Simulation summary

CaZnGa3 [I-4m2], (100) slab, 6.2 Å film / HSE12 (remark: doubtful) / near-Fermi-level density of states (DOS, window half-width ≈ 0.2 eV): 0.361 states/eV per atom
ScTeSe [Cmcm], (010) surface, 21.7 Å film / r²SCAN (remark: doubtful) / near-Fermi-level density of states (DOS, window half-width ≈ 0.2 eV): 0.575 states/eV per atom
CaMgCu [P4/nmm], (100) slab, 8.5 Å film / r2SCAN+D3(BJ) / near-Fermi-level density of states (DOS, window half-width ≈ 0.2 eV): 0.521 states/eV per atom
Ca3Ag2 [P4/mbm] / DFT-LDA / near-Fermi-level density of states (DOS, window half-width ≈ 0.2 eV): 0.753 states/eV per atom